DFT results

Crystal	Space group	Method	Remark	Energy relative to the composition-weighted average of YIr$_3$B$_2$ and YIr$_3$Al$_2$ in their P6/mmm forms [meV per atom]
Y2Ir6AlB3	P-6m2	rSCAN	doubtful: it includes the strain energy of another functional's geometry	52.86